Computed values

r2SCAN predicts that F4Pd (space group #43) has a m*_DOS (electrons) of 14 m_e, an effective density of states in the conduction band at 300 K of 1.2e+21 cm^-3, an energy separation to the next conduction band of 0.23 eV, a hole effective mass of 9.2 m_e, a m*_DOS,h of 8.7 m_e and a valence band effective density of states Nv at 300 K of 6.5e+20 cm^-3. r2SCAN predicts that Pt4Rh4Sb (space group #139) has a reflectance at 450 nm of 66 %, a reflectance at 550 nm of 67 %, a reflectance at 633 nm of 69 % and a reflectance at 650 nm of 69 %. r2SCAN+U predicts that Al2VF9 (space group P-3m1) has a mean Al Bader volume of 3.0 Å3, a mean V Bader volume of 7.6 Å3 and a mean F Bader volume of 14.3 Å3. r2SCAN shifted to the HSE06 gap gives Ca2AgIrO6 (space group P1) a refractive index along the b axis at 589 nm of 2.98, a n(589 nm) at 9° from the a axis of 3.47 and a refractive index n for 589 nm light polarised almost normal to the a–b plane of 3.98.